Computed values

Within r2SCAN, HfZr$_2$N$_4$ (Cm) is found to have a maximum zone-centre vibrational frequency of the computational cell of 745.6 1/cm and an alloy formation enthalpy from the C2/m parent compounds Hf$_3$N$_4$ and Zr$_3$N$_4$ of 2.313 meV atom⁻¹.